{"formula": "gas-phase reaction VI → V + I", "xc": "a collision-limit estimate on ωB97M-V//PBE0-D3(BJ)", "remark": "not checked against measurements; a ground state's spin is unsure", "maximum possible log10 k∞ at 200 °C, k∞ in s⁻¹": -16.3, "maximum possible log10 k∞ at 300 °C, k∞ in s⁻¹": -11.0, "maximum possible log10 k∞ at 400 °C, k∞ in s⁻¹": -7.2}
{"formula": "the gas-phase reaction PMeCl2 → PCl2 + Me", "xc": "a collision-limit estimate on ωB97M(2)//PBE0-D3(BJ)", "remark": "not checked against measurements", "maximum possible log10 k∞ at 200 °C, k∞ in s⁻¹": -14.8, "maximum possible log10 k∞ at 300 °C, k∞ in s⁻¹": -9.0, "maximum possible log10 k∞ at 400 °C, k∞ in s⁻¹": -5.0}
{"formula": "the gas-phase reaction ZrI(OMe)3 → ZrI(OMe)2 + OMe", "xc": "a collision-limit estimate on PBE0-D3(BJ)", "remark": "not checked against measurements", "maximum possible log10 k∞ at 200 °C, k∞ in s⁻¹": -31.0, "maximum possible log10 k∞ at 300 °C, k∞ in s⁻¹": -22.1, "maximum possible log10 k∞ at 400 °C, k∞ in s⁻¹": -15.9}
{"formula": "gas-phase reaction YCl2(NEt2) → YCl2 + NEt2", "xc": "a collision-limit estimate on ωB97M-V//PBE0-D3(BJ)", "remark": "not checked against measurements", "maximum possible log10 k∞ at 200 °C, k∞ in s⁻¹": -22.0, "maximum possible log10 k∞ at 300 °C, k∞ in s⁻¹": -14.8, "maximum possible log10 k∞ at 400 °C, k∞ in s⁻¹": -9.7}
{"formula": "gas-phase reaction GeCl3(NH2) → GeCl3 + NH2", "xc": "a collision-limit estimate on ωB97M(2)//PBE0-D3(BJ)", "remark": "not checked against measurements", "maximum possible log10 k∞ at 200 °C, k∞ in s⁻¹": -21.5, "maximum possible log10 k∞ at 300 °C, k∞ in s⁻¹": -14.6, "maximum possible log10 k∞ at 400 °C, k∞ in s⁻¹": -9.8}
{"formula": "the gas-phase reaction Al(NH2)3 → Al(NH2)2 + NH2", "xc": "a collision-limit estimate on CCSD(T)//PBE0-D3(BJ)", "remark": "not checked against measurements; a structure keeps a stray imaginary mode", "maximum possible log10 k∞ at 200 °C, k∞ in s⁻¹": -30.7, "maximum possible log10 k∞ at 300 °C, k∞ in s⁻¹": -22.2, "maximum possible log10 k∞ at 400 °C, k∞ in s⁻¹": -16.2}
{"formula": "gas-phase reaction RuF5 → RuF4 + F", "xc": "a collision-limit estimate on PBE0-D3(BJ)", "remark": "not checked against measurements", "maximum possible log10 k∞ at 200 °C, k∞ in s⁻¹": -10.1, "maximum possible log10 k∞ at 300 °C, k∞ in s⁻¹": -5.4, "maximum possible log10 k∞ at 400 °C, k∞ in s⁻¹": -2.1}
{"formula": "gas-phase reaction [La(SiMe3)3]2 → 2 La(SiMe3)3", "xc": "a collision-limit estimate on r2SCAN-D4//PBE0-D3(BJ)", "remark": "not checked against measurements", "maximum possible log10 k∞ at 200 °C, k∞ in s⁻¹": -12.9, "maximum possible log10 k∞ at 300 °C, k∞ in s⁻¹": -6.6, "maximum possible log10 k∞ at 400 °C, k∞ in s⁻¹": -2.2}
{"formula": "gas-phase reaction Cu(acnac) → Cu + acnac", "case": "acnac: 4-methylamino-3-penten-2-onato", "xc": "a collision-limit estimate on ωB97M-V//PBE0-D3(BJ)", "remark": "not checked against measurements", "maximum possible log10 k∞ at 200 °C, k∞ in s⁻¹": -19.3, "maximum possible log10 k∞ at 300 °C, k∞ in s⁻¹": -12.9, "maximum possible log10 k∞ at 400 °C, k∞ in s⁻¹": -8.4}
{"formula": "gas-phase reaction Zn(MeCp)2 → Zn(MeCp) + MeCp", "xc": "a collision-limit estimate on ωB97M(2)//PBE0-D3(BJ)", "remark": "not checked against measurements", "maximum possible log10 k∞ at 200 °C, k∞ in s⁻¹": -7.6, "maximum possible log10 k∞ at 300 °C, k∞ in s⁻¹": -2.8, "maximum possible log10 k∞ at 400 °C, k∞ in s⁻¹": 0.6}
{"formula": "gas-phase reaction YCp2(iBu) → YCp2 + iBu", "xc": "a collision-limit estimate on PBE0-D3(BJ)", "remark": "not checked against measurements", "maximum possible log10 k∞ at 200 °C, k∞ in s⁻¹": -9.2, "maximum possible log10 k∞ at 300 °C, k∞ in s⁻¹": -3.9, "maximum possible log10 k∞ at 400 °C, k∞ in s⁻¹": -0.2}
{"formula": "gas-phase reaction GeMeCl3 → GeMeCl2 + Cl", "xc": "a collision-limit estimate on CCSD(T)//PBE0-D3(BJ)", "remark": "not checked against measurements", "maximum possible log10 k∞ at 200 °C, k∞ in s⁻¹": -25.7, "maximum possible log10 k∞ at 300 °C, k∞ in s⁻¹": -18.1, "maximum possible log10 k∞ at 400 °C, k∞ in s⁻¹": -12.9}
{"formula": "gas-phase reaction [MgMe2]2 → 2 MgMe2", "xc": "a collision-limit estimate on ωB97M(2)//PBE0-D3(BJ)", "remark": "not checked against measurements", "maximum possible log10 k∞ at 200 °C, k∞ in s⁻¹": 5.7, "maximum possible log10 k∞ at 300 °C, k∞ in s⁻¹": 7.5, "maximum possible log10 k∞ at 400 °C, k∞ in s⁻¹": 8.9}
{"formula": "the gas-phase reaction Si(hmds)(OMe)3 → Si(OMe)3 + hmds", "case": "hmds: bis(trimethylsilyl)amido", "xc": "a collision-limit estimate on ωB97M-V//PBE0-D3(BJ)", "remark": "not checked against measurements", "maximum possible log10 k∞ at 200 °C, k∞ in s⁻¹": -35.2, "maximum possible log10 k∞ at 300 °C, k∞ in s⁻¹": -25.2, "maximum possible log10 k∞ at 400 °C, k∞ in s⁻¹": -18.2}
{"formula": "gas-phase reaction Ge(dmp)2 → Ge(dmp) + dmp", "case": "dmp: 3-dimethylaminopropyl", "xc": "a collision-limit estimate on r2SCAN-D4//PBE0-D3(BJ)", "remark": "not checked against measurements", "maximum possible log10 k∞ at 200 °C, k∞ in s⁻¹": -6.3, "maximum possible log10 k∞ at 300 °C, k∞ in s⁻¹": -1.4, "maximum possible log10 k∞ at 400 °C, k∞ in s⁻¹": 2.1}
{"formula": "gas-phase reaction Rh(tfac)3 → Rh(tfac)2 + tfac", "case": "tfac: trifluoroacetylacetonato", "xc": "a collision-limit estimate on ωB97M-V//PBE0-D3(BJ)", "remark": "not checked against measurements", "maximum possible log10 k∞ at 200 °C, k∞ in s⁻¹": -9.3, "maximum possible log10 k∞ at 300 °C, k∞ in s⁻¹": -3.8, "maximum possible log10 k∞ at 400 °C, k∞ in s⁻¹": 0.1}